Computed values

rVV10 gives TiP2S6 [R3] a formation energy per atom of -0.7 eV per atom.
r2SCAN+rVV10 predicts that Pb6SnGeSe8 [#8] has a bulk modulus B of 24 GPa.
MACE-MPA-0 (machine-learned potential) gives Cu substituting for Mo in A15 Mo3Sn [Pm-3n] (1 in 24) an energy of substitution of 1.1 eV.
HSE06 predicts that a neutral platinum vacancy (V_{Pt}) (site 3 of 5) in Pt12ScMg3 [#123] (32-atom cell, from the pure elements) (remark: doubtful: it includes the strain energy of another functional's geometry) has an E_form of 2.1 eV.